ωB97M-V/SMD//B3LYP-D4 with no outer waters run on [Hf(C6H4O2)(OH)2(H2O)2] species in an aqueous medium, distorted octahedral, singlet, ligand bound by 2 phenolic O; ligand, in any protonation state: catecholate finished: lowest Wiberg bond order from Hf to the ligand's phenolic O = 0.57, highest Wiberg bond order from Hf to the ligand's phenolic O = 0.65, lowest Hf–OH Wiberg bond index = 0.85, largest Hf–O(hydroxo) Wiberg bond index = 0.86, smallest WBI between Hf and a coordinated water molecule = 0.31, largest Hf–O(water) Wiberg bond index = 0.34